Simulation summary

Compound, System, Method, Remark, Result
C on Ga's site near the interface of Si3N4 on the polar faces of GaN, "0.5 Å into the GaN from interface 1, the Ga face, (0001), of GaN against Si3N4", r²SCAN, one site in one model; one charge is only metastable; the same calculation in HSE06 missed its lab check, thermodynamic charge transition level ε(+1/0) referenced to the GaN valence band maximum 2.63 eV
oxygen vacancy near the SiO2/GaN(1-100) interface, distance from interface 1 into the amorphous SiO2: 0.7 Å, r²SCAN, one site in one model; one charge is only metastable; the same calculation in HSE06 missed its lab check, thermodynamic charge transition level ε(+2/+1) referenced to the GaN valence band maximum -0.25 eV